First-principles data

FeSbO4 in I41md, No. 109, -1.2% (001) biaxial strain
functional: PBEsol
E_strain: 2.925 meV per atom
half-trace of the in-plane stress tensor (compression negative): -3.594 GPa